Calculated properties

formula & space group & system & observed & theory & remark & result \\
\hline
scheelite-type YVO4 & I41/a & V on Y's site & - & r2SCAN with HSE06 band edges & - & (2+/1+) level relative to the valence band maximum 1.92 eV; (2+/1+) level's depth below the conduction band minimum 2.48 eV; (1+/0) level relative to the valence band maximum 2.28 eV; (1+/0) level's depth below the conduction band minimum 2.12 eV; (0/1-) level relative to the valence band maximum 3.14 eV; (0/1-) level's depth below the conduction band minimum 1.26 eV \\
Yb2OsB6 & Pbam & 189Os Mössbauer spectrum & - & r2SCAN & - & osmium isomer shift δIS (rel. to Ir-189 source) -0.13 mm/s; eQV_zz(Os) 4.85 mm/s; Os-site Vzz 6.80 ×10²¹ V/m²; electric field gradient asymmetry η at the osmium nucleus 0.87 \\
chalcopyrite CuGaSe2 & - & r2SCAN-optimized structure & band gap 1.68 eV (bulk) & G₀W₀@r2SCAN, plus r2SCAN's shift by spin-orbit coupling & - & theoretical energy gap 1.3 eV \\
La4RuIr & Cmmm, No. 65 & - & - & r2SCAN & - & abs(CQ) for Ir 171 MHz; highest Ir NQR frequency 85.4 MHz \\
Cu2ZnSnTe2Se2 & C2 & - & - & r2SCAN+rVV10 & - & root-mean-square displacement of copper atoms along a at 298 K 0.134 angstrom; rms displacement of Cu along the b axis at 298 K 0.131 angstrom; square root of the c-axis mean-square displacement (MSD) of Cu at 298 K 0.130 angstrom; root-mean-square displacement of zinc atoms along a at 298 K 0.119 angstrom; rms displacement of Zn along the b axis at 298 K 0.121 angstrom; square root of the c-axis mean-square displacement (MSD) of Zn at 298 K 0.121 angstrom \\
Gd2O2Te & I4/mmm, No. 139 & - & - & r2SCAN + spin-orbit coupling & - & Gd orbital moment for magnetization along [1 −1 0] 0.016 μB; orbital magnetic moment of gadolinium with spins along c 0.019 μB \\
NiRh6Ga5 & Immm, No. 71 & - & - & r2SCAN & - & average Bader charge of Ni 0.29 e; average Bader charge of Rh -0.61 e; average Bader charge of Ga 0.68 e \\
LiHfAu & P4/nmm & 197Au Mössbauer spectrum & - & r2SCAN & - & gold quadrupole splitting Δ -1.57 mm/s; Au-site Vzz -14.8 ×10²¹ V/m²; electric field gradient asymmetry η at the gold nucleus 0.00 \\
Y2Cu3AuAl4 & P-4m2, No. 115 & - & - & r2SCAN & - & Au-site Vzz -11.6 ×10²¹ V/m²; electric field gradient asymmetry η at the gold nucleus 0.00; abs(CQ) for Au 153 MHz; highest Au NQR frequency 76.7 MHz \\
Pt3AuZn8 & I4/mmm, No. 139 & - & - & r2SCAN & - & Au-site Vzz -0.98 ×10²¹ V/m²; electric field gradient asymmetry η at the gold nucleus 0.00; abs(CQ) for Au 13.0 MHz; highest Au NQR frequency 6.48 MHz \\
Rb5LiO2Te & P4/mmm, No. 123 & Rb-site Ba, most favourable growth environment for this defect, position 4i, (x, y, z) = (0, 0.5, 0.26) & - & r2SCAN+rVV10 with HSE06 band edges & further charges may be stable & E_form at the VBM (q = +1) -0.83 eV; E_form at the VBM (q = 0) 1.03 eV \\
HgS & P63/m, No. 176 & - & - & r2SCAN + spin-orbit coupling & The undoped crystal's own electrons and holes change the coefficient by 10 μV/K or more up to 10¹⁸ per cm³ at 300 K, up to 10¹⁹ at 600 K and up to 10²⁰ at 900 K, and the second set's often at heavier doping and lower temperature too. Those values, of which some even have their sign reversed, hang on the gap, and on giving electrons and holes the same relaxation time. r2SCAN usually makes a gap too narrow. HSE06 gives these bands a gap of 0.67 eV & intrinsic Seebeck coefficient along the c axis at 300 K -15 μV K⁻¹ \\
Ge3N4 & P31c & S on N's site, site 6c at 0.0 0.68 0.04, in equilibrium with the phases into which the crystal would decompose & - & r2SCAN with HSE06 band edges & - & midgap formation energy 1.85 eV \\
Bi2MnRhO8 & Cmmm, No. 65 & - & - & r2SCAN & - & C66 24.1 GPa \\
cubic Hf3N4 & I-43d, No. 220 & Hf-site Sc, atomic chemical potentials pinned by the products of host decomposition & - & r2SCAN with HSE06 band edges & - & E_form at the VBM (q = 0) 1.59 eV; E_form at the VBM (q = -1) 1.60 eV \\
Ta6FeAl & Pm-3, No. 200 & - & - & r2SCAN & - & mean spins by Hirshfeld partitioning (Fe) 2.13 μB \\
Rb2MgCrF6 & I4/mmm, No. 139 & - & - & r2SCAN+U & - & theoretical smallest direct gap 2.44 eV \\
La2GdMg3Rh2Pt & Amm2, No. 38 & - & - & r2SCAN & - & Pt-site Vzz 9.23 ×10²¹ V/m²; electric field gradient asymmetry η at the platinum nucleus 0.57 \\
Y2Ni4IrAs3 & P-4m2, No. 115 & - & - & r2SCAN & - & Ir-site Vzz -10.6 ×10²¹ V/m²; electric field gradient asymmetry η at the iridium nucleus 0.00; abs(CQ) for Ir 209 MHz; highest Ir NQR frequency 104 MHz \\
HgGaSbTe & R3m, No. 160 & - & - & r2SCAN+rVV10 & - & rms vibrational amplitude of mercury along a single axis at T = 298 K 0.189 angstrom; rms vibrational amplitude of gallium along a single axis at T = 298 K 0.126 angstrom; rms vibrational amplitude of antimony along a single axis at T = 298 K 0.121 angstrom; rms vibrational amplitude of tellurium along a single axis at T = 298 K 0.145 angstrom \\
Sn2P2Se6 & P21/c, No. 14 & - & - & r2SCAN + spin-orbit coupling & The undoped crystal's own electrons and holes change the coefficient by 10 μV/K or more up to 10¹⁸ per cm³ at 900 K, and the second set's often at heavier doping and lower temperature too. Those values hang on the gap, and on giving electrons and holes the same relaxation time. r2SCAN usually makes a gap too narrow. HSE06 gives these bands a gap of 1.67 eV & intrinsic Seebeck coefficient at 600 K with DOS scattering -890 μV K⁻¹ \\
VP4 & C2/c & - & - & r2SCAN & - & C44 23.8 GPa; C25 -4.5 GPa \\
Ni(SCN)2 & C2/m, No. 12 & temperature: 300 K & - & r2SCAN+rVV10 & - & phonon frequency below which 90% of the heat is carried for a grain size of 100 nm 167 cm⁻¹ \\
Y6UO12 & R-3, No. 148 & - & - & GW (G₀W₀@r2SCAN) & - & theoretical energy gap 4.0 eV \\
RuIrSi2 & Cm, No. 8 & - & - & r2SCAN & - & abs(CQ) for Ir 354 MHz; highest Ir NQR frequency 203 MHz \\
Lu2Au & Pnma, No. 62 & 197Au Mössbauer parameters & - & r2SCAN & - & gold quadrupole splitting Δ 2.47 mm/s; Au-site Vzz 20.8 ×10²¹ V/m²; electric field gradient asymmetry η at the gold nucleus 0.88 \\
interface of Ge with In0.0625Ga0.9375P0.6875Sb0.3125 (substrate: Ge(110)) & - & - & - & HSE06 + spin-orbit coupling & - & theoretical bandgap of In0.0625Ga0.9375P0.6875Sb0.3125 1.470 eV \\
Ag2Ga2Te3S & C2, No. 5 & - & - & r2SCAN+rVV10 & - & rms vibrational amplitude of silver along a single axis at T = 0 K 0.054 angstrom; rms vibrational amplitude of gallium along a single axis at T = 0 K 0.046 angstrom; rms vibrational amplitude of tellurium along a single axis at T = 0 K 0.041 angstrom; rms vibrational amplitude of sulfur along a single axis at T = 0 K 0.054 angstrom \\
Sr2PtGa3Al4 & P-4m2, No. 115 & - & - & r2SCAN & - & K/G 2.82; transverse acoustic velocity 2.08 km s⁻¹ \\
K4Pu3TiS8 & R-3m, No. 166 & - & - & r2SCAN+rVV10 & - & Ti–S nearest-neighbor distance 2.60 angstrom; Pu–S nearest-neighbor distance 2.78 angstrom; K–S nearest-neighbor distance 3.13 angstrom \\
Rb4AuBrCl2 & I4/mmm, No. 139 & - & - & r2SCAN+rVV10 & - & Au-site Vzz 0.00 ×10²¹ V/m² \\
Hf2Ni3IrSi4 & P-4m2, No. 115 & - & - & r2SCAN & - & electric field gradient asymmetry η at the hafnium nucleus 0.06; Ir-site Vzz -9.47 ×10²¹ V/m²; electric field gradient asymmetry η at the iridium nucleus 0.00 \\